Ag3In4O8 (R-3m) / r²SCAN / density 7.41 g/cm3 / formation energy ΔEcp relative to the most competing phases 156 meV per atom / DOS(EF) 0.47 per eV per atom
CsLa₆Ta₁₁WO₄₀ (P-1) / r²SCAN / density 6.25 g/cm3 / formation energy ΔEcp relative to the most competing phases 127 meV per atom / cohesion energy 7.14 eV/atom
TlBiO₃ (Pcca) / r2SCAN+rVV10 / density 9.44 g/cm3 / formation energy ΔEcp relative to the most competing phases 51 meV per atom / cohesion energy 3.73 eV/atom
GdHf16V(CN2)9N18 (Cm) / r²SCAN / density 7.84 g/cm3 / formation energy ΔEcp relative to the most competing phases 14 meV per atom / cohesion energy 6.83 eV/atom
BaLaBeO₃F (P-6m2) / r2SCAN+rVV10 / density 5.20 g/cm3 / formation energy ΔEcp relative to the most competing phases 299 meV per atom / cohesion energy 6.08 eV/atom
Zn₃Ni₂F₁₄ (R-3) / r2SCAN+rVV10 / density 4.39 g/cm3 / formation energy ΔEcp relative to the most competing phases 93 meV per atom / cohesion energy 3.51 eV/atom
SrMoN2 (P63/mmc) / r²SCAN / density 7.13 g/cm3 / formation energy ΔEcp relative to the most competing phases 173 meV per atom / cohesion energy 5.03 eV/atom
Na3Er4Pd24GaO32 (Im-3) / r²SCAN / density 8.43 g/cm3 / formation energy ΔEcp relative to the most competing phases 57 meV per atom